DFT results

| Compound | Case | Theory | Remark | Result |
|---|---|---|---|---|
| hydroxylated β-Ga2O3(010), with 5.8 terminal OH and 5.8 bridging OH per nm² | surface Ga atom (bonded to 4 O, and to O of the adsorbate; 1.9 Å below the adsorbate-free surface's top heavy atom) beside the adsorbed product of the step OH* + MeSO3H → O3SMe* + H2O, coverage 0.73 per nm² | r2SCAN ΔSCF on r2SCAN+rVV10 geometries | its lab check passed, but had no case like this; the product may have lower forms | core-level Ga 2p3/2 binding-energy shift (relative to the substrate's own line) 0.51 eV; initial-state part of the Ga 2p3/2 shift (relative to the substrate's own line) 0.37 eV; final-state (screening) part of the Ga 2p3/2 shift (relative to the substrate's own line) 0.14 eV |
| Si0.5Ge0.5(100)(2×1) surface with one hydrogen atom bonded to each end of every dimer | Ga atom (in C2H6Ga; bonded to 2 C, and to Si of the surface) of the adsorbed product of the step Si-H* + GaMe3 → Si-GaMe2* + CH4, adsorbed at a surface density of 0.82 × 10¹⁴ per cm² | PBEsol ΔSCF on r2SCAN+rVV10 geometries | not checked against measurements; one random arrangement of the alloy; the product may have lower forms | core-level Ga 2p3/2 binding-energy shift (relative to Ga bonded to 3 C in gaseous GaMe3) -1.50 eV |
| bare GaAs(110) | surface Ga atom (bonded to H and 3 As; 0.1 Å below the adsorbate-free surface's top heavy atom) beside the adsorbed product of the step H2 → H* + H* (H2 dissociates at a bond to H), coverage 0.74 per nm² | PBEsol ΔSCF on r2SCAN+rVV10 geometries | its lab check passed, but had no case like this; the product may have lower forms | core-level Ga 2p3/2 binding-energy shift (relative to the substrate's own line) -0.19 eV |
| amorphous Al2O3 surface at a coverage of 7.2 F atoms per nm² | Ga atom (bonded to 3 C, and to O of the surface) of intact adsorbed GaEt3, adsorbed at a surface density of 0.90 × 10¹⁴ per cm² | HSE06 ΔSCF on r2SCAN+rVV10 geometries | not checked against measurements; one small patch, and a learned potential made the glass; the surface is metastable, as it has a lower form; a bond of the surface opens | core-level Ga 2p3/2 binding-energy shift (relative to Ga bonded to 3 C in gaseous GaEt3) 1.18 eV |
| a-InGaZnO4 (6.9 OH/nm²) | surface Ga atom (bonded to 3 O, and to N of the adsorbate; 1.1 Å below the adsorbate-free surface's top heavy atom) beside intact adsorbed SiH2(NEt2)2, adsorbed at a surface density of 0.43 × 10¹⁴ per cm² | HSE06 ΔSCF on r2SCAN+rVV10 geometries | its lab check passed, but had no case like this; one small patch, and a learned potential made the glass; the surface is metastable, as it has a lower form; at best metastable, as a reacted form is lower; a bond of the surface opens | core-level Ga 2p3/2 binding-energy shift (relative to the substrate's own line) 0.49 eV |
| gaseous chlorodimethylgallium (GaMe2Cl) | Ga atom (bonded to 2 C and Cl), one molecule in free space | all-electron r2SCAN ΔSCF on r2SCAN+rVV10 geometries | its lab check passed, but lacked some of these elements | core-level Ga 2p3/2 binding-energy shift (relative to Ga bonded to 3 C in gaseous GaMe3) 1.05 eV |
| bare TiN (100) substrate | Ga atom (in C4H10Ga; bonded to 2 C, and to N and Ti of the surface) of the adsorbed product of the step GaEt3 → GaEt2* + Et*, adsorbed at a surface density of 0.86 × 10¹⁴ per cm² | r2SCAN ΔSCF on r2SCAN+rVV10 geometries | not checked against measurements; the product may have lower forms | core-level Ga 2p3/2 binding-energy shift (relative to Ga bonded to 3 C in gaseous GaEt3, after adding the adsorbate-free surface's work function) -3.78 eV; initial-state part of the Ga 2p3/2 shift (relative to Ga bonded to 3 C in gaseous GaEt3, after adding the adsorbate-free surface's work function) -0.92 eV; final-state (screening) part of the Ga 2p3/2 shift (relative to Ga bonded to 3 C in gaseous GaEt3, after adding the adsorbate-free surface's work function) -2.86 eV |
| bare monoclinic HfO2(001) | Ga atom (bonded to 3 C, and to O of the surface) of intact adsorbed GaMe3, coverage 0.95 per nm² | PBEsol ΔSCF on r2SCAN+rVV10 geometries | not checked against measurements; the surface is metastable, as it has a lower form | core-level Ga 2p3/2 binding-energy shift (relative to Ga bonded to 3 C in gaseous GaMe3) -1.08 eV |